Simulation summary

Q: What does PBE+D3(BJ) give for PdPbBi intermetallic (space group I4mm, No. 107) (+1% biaxial strain in the (001) plane)?
A: The D(EF) is 0.424 states/eV per atom, the average band velocity magnitude at EF is 8.622 10⁵ m/s, the E(ε) − E(0) is 1.617 meV atom⁻¹ and the mean biaxial stress (tension positive) is 1.066 GPa.